Formula; Space group; Case; Method; Remark; Result
Ir Σ5 (001) twist GB (fcc) with Mn; -; one solute atom per 0.74 nm²; PBEsol; the same calculation in r2SCAN missed its lab check; ΔE_seg for the most stable segregation site, bulk Ir substitutional reference (negative = attractive) 0.06 eV
surface reaction Mo(NH)(OH)Cl₂(ads) → Mo(OH)Cl₂(ads) + NH(ads) on Mo/N-terminated β-Mo₂N(001); -; -; RPBE//rev-vdW-DF2; "this method puts whole depositions too far uphill; the program warned about an electronic state"; reaction energy relative to isolated adsorbed species, without coadsorbate interactions 0.52 eV
Pd; Fm3̄m, #225; S interstitial, under 1 bar each of H2S and H2, if no compound forms; r2SCAN+rVV10 on rescaled r2SCAN geometries; "not checked against measurements; run without spin, though r2SCAN would give the crystal moments"; "log10 of the sulfur solubility (atoms per host atom) at 100 °C -5.8; log10 of the sulfur solubility (atoms per host atom) at 400 °C -4.5; log10 of the sulfur solubility (atoms per host atom) at 800 °C -3.8"
bare Ru(0001) slab; -; "reaction [C4H7O]* + Ru(tmm)(CO)3 → [C4H7O]Ru(tmm)(CO)2* + CO (Ru(tmm)(CO)3 = tricarbonyl(trimethylenemethane)ruthenium) at a full inhibitor layer of butanal (bound by butanal → C4H7O* + ½ H2; 3.8 per nm²), less one molecule per cell,, 1.57 nm² cell, gas at 10 Pa"; transition-state theory on r2SCAN+rVV10; "not checked against measurements; from a constrained structure, not a true saddle; the separated products may be too high; with estimated vibrations"; "log10 of net reaction events per site per second at 150 °C, disregarding competing reactions 3.9; log10 of net reaction events per site per second at 250 °C, disregarding competing reactions 3.4; log10 of net reaction events per site per second at 350 °C, disregarding competing reactions 3.0"
α-GaN; -; migration of the Al_Ga–V_Ga pair, path: the lowest for long-range travel within one plane, charge -3; r²SCAN; "a rival form or path lies close; not checked against measurements"; "lowest principal component of the activation elastic dipole tensor, transition state minus the orientation average of the ground state (positive if the crystal expands) -12.3 eV; middle principal value of the elastic dipole difference between the transition state and the orientational average of the ground state, positive for expansion -4.5 eV; ΔP_max, largest principal elastic dipole of the transition state after subtracting the orientation-averaged ground-state dipole (positive for dilatation of the crystal) 4.6 eV"
the 180° domain wall on (21-30) in wurtzite SiC; -; an IDB* with a kink every 2½ cells, whose step moves those kinks, at +2% biaxial strain across the polar axis; HSE06 on r2SCAN+rVV10 geometries; "not checked against measurements; small changes of the gap are unreliable"; "computed bandgap energy (of a single domain, on the supercell's k-mesh) 3.35 eV; computed bandgap energy (with the walls, on the supercell's k-mesh) 3.31 eV; valence band maximum referenced to the monodomain VBM 0.11 eV; E_c − E_c(single domain) 0.06 eV"
gallium zinc oxide (amorphous, 1 Ga per 2 Zn); -; "Zn atom (neighbours O at 1.96, 1.96, 2.06 and 2.07 Å; nearest metal Zn at 2.88 Å; 4.1 Å from the defect) at an O vacancy (charge +1; the missing O was bonded to 1 Ga and 3 Zn; nearest metals Ga at 1.9 Å, Zn at 2.2 Å, Zn at 2.3 Å, Zn at 2.5 Å and Zn at 3.5 Å)"; r²SCAN; "a learned potential made the glass; it may ionize in a larger cell; this form is never the stable one in HSE06"; "s contribution to the local spin moment in the PAW sphere 0.003 electrons; on-site p spin magnetisation within the PAW radius 0.002 electrons; atomic d spin population ρ_d within the PAW radius 0.001 electrons"
BN; F4̄3m, #216; Si at the B position adjacent to a N vacancy, charge -2; r²SCAN; such values missed their lab check; "initial-state contribution to the N 1s XPS binding-energy shift from the pristine crystal, averaged over 3 atoms 2.0 Å from the defect centre -2.21 eV; initial-state contribution to the N 1s XPS binding-energy shift from the pristine crystal, averaged over 5 atoms 2.7 Å from the defect centre -1.52 eV"
N substituting for O at the 180° domain wall on (010) in ferroelectric orthorhombic (Pca2_1) HfO₂; -; with the tetragonal pattern kept and the polar layers in register, charge -1, defect at (0.25, 0.75, 0.25) of the non-polar parent's cell, 3-fold O site, one defect per 106 Å² of wall; r2SCAN on r2SCAN+rVV10 geometries; "not checked against measurements; uncorrected for its images' field, which can attract the wall"; "defect–domain-wall binding energy (positive = attractive) 0.129 eV; magnitude of the energy change of the defect from one domain to the other 0.003 eV"
diamond cubic Si; -; C interstitial adjacent to the O interstitial, charge +1, Cs symmetry, local vibrational mode: the highest of 4; r²SCAN; -; "¹²C→¹³C isotope shift of the harmonic frequency for the defect's C atom -35.3 cm-1; harmonic ¹⁶O → ¹⁸O isotope shift for the defect O atom -1.5 cm-1; isotopic shift Δν in the harmonic approximation (³⁰Si relative to ²⁸Si at a site 1.80 Å from the C of the defect) -2.6 cm-1"
reaction RhF₂(NH₂)(g) + e⁻ → RhF(NH₂)⁻(g) + F(g); -; -; ωB97M-V//ωB97X-D3(BJ); "not checked against measurements; a ground state's spin is unsure"; 0 K thermochemical threshold energy 1.45 eV
unsupported 16-cation-layer Hf₀.₅Zr₀.₅O₂ (011) slab cleaved from the monoclinic P21/c phase; -; Hf and Zr in alternate planes, bare; r2SCAN+rVV10; not checked against measurements; "effective coordination number in cation layer 13, counted from the surface with the higher vacuum level 6.8; effective coordination number in cation layer 14, counted from the surface with the higher vacuum level 6.8; effective coordination number in cation layer 15, counted from the surface with the higher vacuum level 6.5; effective coordination number in cation layer 16, counted from the surface with the higher vacuum level 5.2"
bare Cu(111) slab; -; "reaction Ru(tmm)(CO)3 → Ru(tmm)(CO)2* + CO* (Ru(tmm)(CO)3 = tricarbonyl(trimethylenemethane)ruthenium) at a full inhibitor layer of aniline (bound by aniline → C6H6N* + ½ H2; 5.4 per nm²), 1.48 nm² cell"; r2SCAN+rVV10; "not checked against measurements; a surface atom is drawn up, over an unknown barrier"; reaction energy before product desorption, relative to the separated reactants 1.83 eV
bare W(110); -; "reaction Ru(acac)2(CO)2 → C12H13O6Ru* + H* (by C-H scission; Ru(acac)2(CO)2 = bis(acetylacetonato)dicarbonylruthenium), 1.48 nm² cell"; rev-vdW-DF2//r2SCAN+rVV10; "r2SCAN+rVV10 missed its lab check on barriers; a lower path may exist"; E_TS − E(separated reactants) -3.62 eV
sinoite (Si₂N₂O); -; F at the O position adjacent to a Si vacancy, charge -2, spin 1/2, about C1 symmetry, nucleus: Si with 3 N at 1.63 to 1.79 Å and 1 O at 1.66 Å, 4.46 Å from the atom with the most spin; r2SCAN on HSE06 geometries; the isotropic part lacks core polarization; "isotropic hyperfine interaction with the ²⁹Si nucleus -9.85 MHz; axial spin-dipolar term b of the ²⁹Si A-tensor (A∥ = a_iso + 2b) -1.47 MHz"
gaseous BiS; -; name: bismuth monosulfide; ωB97M-V//ωB97X-D3(BJ); -; "Bi(6p) character of the attached electron's orbital at the anion's equilibrium geometry 67 %; S(3p) character of the attached electron's orbital at the anion's equilibrium geometry 31 %; r.m.s. radius of the attached electron's orbital in the geometry-optimised anion 2.1 Å"
Al₃Zr; Pm3̄m, #221; Cl at the Zr position; RPBE; not checked against measurements; "relative formation energy of Cl (most stable site = 0) under extreme Al-rich conditions, at which a native defect forms at no energy cost 0.00 eV; relative formation energy of Cl (most stable site = 0) under extreme Zr-rich conditions, at which a native defect forms at no energy cost 0.22 eV; formation energy relative to the most stable Cl site, at the midpoint of the chemical potential range 0.00 eV"
Mo(110) (clean surface); -; P atom (bonded to 4 Mo of the surface) of reacted PCl3 (split into P (on Mo) and 3 × Cl (on Mo)), coverage 0.89 per nm²; r2SCAN on r2SCAN+rVV10 geometries; other products may be lower; "ground-state Bader charge of P -0.73 e; final-state Bader charge of P, including the core-hole charge -0.85 e; ΔN_Bader of the adsorbate (core-hole state minus ground state, overestimates charge transfer) 1.13"
amorphous In-Ga-Zn-O (In:Ga:Zn = 4:1:1); -; "O atom (bonded to 2 In, 1 Ga and 1 Zn; 3.24 Å from the defect) at an O vacancy (charge +2; the missing O was bonded to 3 In and 1 Ga; nearest metals Ga at 2.1 Å, In at 2.5 Å, In at 2.5 Å, In at 2.6 Å and Zn at 2.8 Å)"; r²SCAN; "not checked against measurements; a learned potential made the glass; without the cell's charged background, about 0.2 eV higher per unit of positive charge; with the core hole its sign may differ"; "O 1s binding energy shift in the initial-state approximation, relative to the O mean in the pristine film 0.32 eV; initial-state O 1s core-level binding energy shift relative to the same atom in the defect-free structure -0.05 eV"
gaseous Sn(NH2)3; -; name: triamidotin; ωB97X-D3(BJ); -; "tin–nitrogen distance (centre to ligand) 2.038 Å; θ(N–Sn–N) 103 deg"
free-electron attachment to gas-phase Ni(PH₃) producing the atomic nickel anion and neutral PH₃; -; -; PBE0-D3(BJ)//ωB97X-D3(BJ); "not checked against measurements; the double hybrid and the other functionals disagree"; 0 K thermochemical threshold energy -0.29 eV
Na atom inserted into amorphous ZrSiO₄; -; charge +1, mean over cells; DD-PBE0 on r2SCAN geometries; "not checked against measurements; a learned potential made the glass"; migration barrier over 10 Å from the lowest-energy site 1.59 eV
gaseous Fe(CO)3(PH3); -; name: tricarbonyl(phosphine)iron; B2GP-PLYP-D3(BJ)//ωB97X-D3(BJ); "a ground state's spin is unsure; spin-contaminated"; electronic energy difference (singlet minus triplet) -1.57 eV
Al substituting for Cu at the metastable form of the coincidence interface of Al-terminated θ-CuAl2(001) with N-terminated WC-type TaN(0001); -; one antisite atom per 1.08 nm², matched at 3:15 surface cells, rotated by 15°, TaN strained by 0.1% and -3.7%; RPBE; "not checked against measurements; an idealized interface, with no sites tried inside the TaN; the clean interface may be only metastable; a lower structure may exist"; solute binding energy at the most stable site relative to a substitutional site in bulk CuAl₂, negative if bound -0.72 eV